Computed values

TaGe2 deposited on BP (001)
functional: r2SCAN with HSE06 band edges
remark: this method failed a lab check: a barrier's change between two contacts on one III–V crystal; this method failed a lab check: a barrier's change between two nitrides or other such compounds on Si or Ge
electron barrier: 1.28 eV
hole barrier: 0.67 eV

amorphous Hf0.6Ga0.4O1.31N0.33/SiGe3 insulator-semiconductor interface
functional: r2SCAN with hybrid band edges
remark: a learned potential made the glass; this method failed its lab check
electron barrier: 1.472 eV
hole barrier: 2.472 eV

Fe3Si deposited on Si (110), with interfacial Er
functional: r2SCAN with HSE06 band edges
remark: this method failed its lab check; 4f levels left out
electron barrier: 0.29 eV
hole barrier: 0.83 eV

hexagonal CuI (10-10) covered by cubic RuAl (110)
functional: r2SCAN+rVV10 with HSE06 band edges
remark: this method failed a lab check: a barrier's change between two metals on one substrate
electron barrier: 2.07 eV
hole barrier: 0.52 eV

Ti4P3 deposited on AlGaN2 (10-10)
functional: r2SCAN with HSE06 band edges
remark: this method failed its lab check
electron barrier: 1.67 eV
hole barrier: 2.51 eV

Pm-3m Fe4N(110) on P-3m1 BaMg2P2(0001)
functional: r2SCAN+rVV10 with HSE06 band edges
remark: this method failed a lab check: a barrier's change between two metals on one substrate
electron barrier: 0.32 eV
hole barrier: 1.43 eV

Ru on Si(110)
functional: r2SCAN with HSE06 band edges
electron barrier: 0.52 eV
hole barrier: 0.60 eV
measured: Ru on Si: Schottky barrier for electrons = 0.79 eV (n-type Si)

ZrB12 on GaAs(110)
functional: r2SCAN with HSE06 band edges
remark: this method failed its lab check
electron barrier: 0.40 eV
hole barrier: 0.83 eV

Al (111) contact to ML InSe
functional: r2SCAN+rVV10 with HSE06 band edges
remark: this method failed a lab check: a barrier's change between two contacts, against spectra
electron barrier: 0.203 eV
hole barrier: 2.209 eV

Cu3Au(111) on Sr-ended SrZrO3(101) (orthorhombic perovskite structure)
functional: r2SCAN+rVV10 with HSE06 band edges
electron barrier: 1.98 eV

amorphous LaTaO4 on GaN
functional: r2SCAN with hybrid band edges
remark: a learned potential made the glass; this method failed a lab check: barrier for electrons
electron barrier: 1.682 eV

cubic SrSe (100) covered by orthorhombic NiSi (001)
functional: r2SCAN+rVV10 with HSE06 band edges
remark: this method failed a lab check: a barrier's change between two metals on one substrate
electron barrier: 0.69 eV
hole barrier: 2.25 eV

SnSe (100) [Pnma] covered by tetragonal TiAl (101)
functional: r2SCAN+rVV10 with HSE06 band edges
remark: this method failed a lab check: a barrier's change between two metals on one substrate
electron barrier: 0.50 eV
hole barrier: 0.48 eV

amorphous Pr0.7Ta0.3O1.8/GaN insulator-semiconductor interface
functional: r2SCAN with hybrid band edges
remark: a learned potential made the glass; this method failed a lab check: barrier for electrons; 4f levels left out
electron barrier: 1.675 eV

HfSi deposited on diamond (111)
functional: r2SCAN with HSE06 band edges
remark: this method failed its lab check
electron barrier: 4.14 eV
hole barrier: 1.15 eV

rhombohedral KDyS2 (10-11) covered by cubic PdCu3 (110)
functional: r2SCAN+rVV10 with HSE06 band edges
remark: this method failed a lab check: a barrier's change between two metals on one substrate; 4f levels left out
electron barrier: 1.10 eV
hole barrier: 2.06 eV

cubic GaAs (110) covered by monoclinic Pd5B2 (100)
functional: r2SCAN+rVV10 with HSE06 band edges
remark: this method failed a lab check: a barrier's change between two metals on one substrate
electron barrier: 0.76 eV
hole barrier: 0.54 eV

hexagonal CdS (11-20) covered by tetragonal TaTe4 (100)
functional: r2SCAN+rVV10 with HSE06 band edges
remark: this method failed a lab check: a barrier's change between two metals on one substrate
electron barrier: 0.59 eV
hole barrier: 1.60 eV

rhombohedral KPrTe2 (10-14) covered by orthorhombic Ti9Se2 (010)
functional: r2SCAN+rVV10 with HSE06 band edges
remark: this method failed a lab check: a barrier's change between two metals on one substrate; 4f levels left out
electron barrier: 0.15 eV
hole barrier: 1.45 eV

PtIn2 deposited on AlGaN2 (000-1)
functional: r2SCAN with HSE06 band edges
remark: this method failed its lab check
electron barrier: 2.91 eV
hole barrier: 1.27 eV

C-for-P substitution at the Au/InP interface, Au(001) on InP(001), sheet concentration of 1.43×10¹⁴ atoms/cm²
functional: HSE
remark: a lone dopant may differ; an idealized interface; the same calculation in r2SCAN failed its lab check on Si and Ge
electron barrier: 0.71 eV
hole barrier: 0.64 eV

monolayer h-BN on TaN(110)
functional: r2SCAN+rVV10 with HSE06 band edges
electron barrier: 2.013 eV
hole barrier: 3.608 eV

Dy deposited on BP (001)
functional: r2SCAN with HSE06 band edges
remark: this method failed a lab check: a barrier's change between two contacts on one III–V crystal; this method failed a lab check: a barrier's change between two nitrides or other such compounds on Si or Ge; 4f levels left out
electron barrier: 0.55 eV
hole barrier: 1.40 eV

amorphous Ga0.9Ba0.1O1.45/4H-SiC insulator-semiconductor interface
functional: r2SCAN with hybrid band edges
remark: a learned potential made the glass; this method failed a lab check: barrier for electrons
electron barrier: -0.601 eV

ErAs deposited on c-BN (001)
functional: r2SCAN with HSE06 band edges
remark: this method failed its lab check; 4f levels left out
electron barrier: 3.67 eV
hole barrier: 2.12 eV

P-6m2 TaN(10-10) on F-43m ScNiSb(110)
functional: r2SCAN+rVV10 with HSE06 band edges
remark: this method failed a lab check: a barrier's change between two metals on one substrate
electron barrier: 0.20 eV
hole barrier: 0.16 eV

ZrCo2 deposited on GaN (000-1)
functional: r2SCAN with HSE06 band edges
remark: this method failed its lab check
electron barrier: 0.45 eV
hole barrier: 2.70 eV

tetragonal AlGaAs2 (100) [zincblende (110)] covered by tetragonal BaNb4O6 (001)
functional: r2SCAN+rVV10 with HSE06 band edges
remark: this method failed a lab check: a barrier's change between two metals on one substrate
electron barrier: 1.14 eV
hole barrier: 0.61 eV

hexagonal CdSe (10-10) covered by cubic TiW (100) [bcc (100)]
functional: r2SCAN+rVV10 with HSE06 band edges
remark: this method failed a lab check: a barrier's change between two metals on one substrate
electron barrier: 0.04 eV
hole barrier: 1.42 eV

monolayer phosphorene on TaS2
functional: r2SCAN+rVV10 with HSE06 band edges
remark: this method failed a lab check: a barrier's change between two contacts, against spectra
electron barrier: 1.357 eV
hole barrier: 0.16 eV

Pt (111)/La-terminated X1 oxyorthosilicate-structured La2SiO5 (010) interface
functional: r2SCAN+rVV10 with HSE06 band edges
electron barrier: 3.36 eV

Cr (110)/Al2O3 (100) (β-gallia type) interface
functional: r2SCAN+rVV10 with HSE06 band edges
electron barrier: 2.36 eV